Computed values

* gaseous PdCp(OH), name: (cyclopentadienyl)(hydroxo)palladium: PBE0-D3(BJ)//ωB97X-D3(BJ) (remark: not checked against measurements; a ground state's spin is unsure) first vertical ionization energy 7.63 eV, first adiabatic ionization energy 7.32 eV, EA (vertical) 1.19 eV, adiabatic electron affinity 1.76 eV
* gaseous Te(SiMe3), name: (trimethylsilyl)tellurium: r2SCAN-D4//ωB97X-D3(BJ) (remark: not checked against measurements) first vertical ionization energy 8.06 eV, first adiabatic ionization energy 7.88 eV, EA (vertical) 1.99 eV, adiabatic electron affinity 2.15 eV, anion vertical electron detachment energy (VEDE) 2.30 eV
* gaseous GeCl3(NH2), name: aminotrichlorogermane: PBE0-D3(BJ)//ωB97X-D3(BJ) (remark: not checked against measurements) first vertical ionization energy 10.59 eV, first adiabatic ionization energy 9.79 eV, adiabatic electron affinity 1.50 eV, anion vertical electron detachment energy (VEDE) 3.35 eV
* gaseous Sn(NCO)4, name: tetrakis(isocyanato)tin: PBE0-D3(BJ)//ωB97X-D3(BJ) (remark: not checked against measurements) first vertical ionization energy 10.89 eV, first adiabatic ionization energy 10.74 eV, EA (vertical) 0.87 eV, adiabatic electron affinity 2.58 eV, anion vertical electron detachment energy (VEDE) 4.19 eV
* gaseous SiCl(NMe2)3, name: chlorotris(dimethylamino)silane: ωB97M-V//ωB97X-D3(BJ) (remark: not checked against measurements) first vertical ionization energy 8.33 eV, first adiabatic ionization energy 7.64 eV
* gaseous GaF3, name: gallium trifluoride: PBE0-D3(BJ)//ωB97X-D3(BJ) first vertical ionization energy 14.39 eV
* gaseous SrF, name: strontium monofluoride: PBE0-D3(BJ)//ωB97X-D3(BJ) (remark: not checked against measurements) first vertical ionization energy 5.51 eV, first adiabatic ionization energy 5.41 eV, EA (vertical) 0.89 eV, adiabatic electron affinity 0.88 eV, anion vertical electron detachment energy (VEDE) 0.94 eV
* gaseous HfI(NMe2)2, name: bis(dimethylamido)iodohafnium: B2GP-PLYP-D3(BJ)//ωB97X-D3(BJ) (remark: not checked against measurements) first vertical ionization energy 5.99 eV, first adiabatic ionization energy 5.83 eV, adiabatic electron affinity 0.54 eV
* gaseous SeH(OtBu), name: (tert-butoxo)hydridoselenium: r2SCAN-D4//ωB97X-D3(BJ) (remark: not checked against measurements) first vertical ionization energy 8.64 eV, adiabatic electron affinity 0.90 eV, anion vertical electron detachment energy (VEDE) 2.26 eV
* gaseous AlH(NHtBu), name: (tert-butylamido)hydridoaluminium: ωB97M-V//ωB97X-D3(BJ) (remark: not checked against measurements) first vertical ionization energy 7.26 eV, first adiabatic ionization energy 6.04 eV, EA (vertical) 0.68 eV, adiabatic electron affinity 1.11 eV, anion vertical electron detachment energy (VEDE) 1.41 eV
* gaseous NHEt, name: ethylaminyl radical: r2SCAN-D4//ωB97X-D3(BJ) (remark: not checked against measurements) first vertical ionization energy 10.05 eV, adiabatic ionisation energy to the rearranged cation 5.46 eV, EA (vertical) 0.23 eV, anion vertical electron detachment energy (VEDE) 0.44 eV
* gaseous B(SiMe3)Cl2, name: dichloro(trimethylsilyl)borane: CCSD(T)//ωB97X-D3(BJ) (remark: not checked against measurements) first vertical ionization energy 9.81 eV, first adiabatic ionization energy 8.90 eV, EA (vertical) 0.16 eV, adiabatic electron affinity 0.60 eV, anion vertical electron detachment energy (VEDE) 1.12 eV